We ran HSE06 on a •In≡As2O dangling bond with an added Cl, near the Al2O3/InAs(001) interface with In termination (0.5 Å into the InAs from interface 2, the lower cation-terminated (001) face of InAs against Al2O3) (remark: one site in one model; shallow levels aren't counted; a lower structure may be missing; includes a wider rearrangement of the stack) and found that its stable charge state across the InAs band gap is 0.00 e.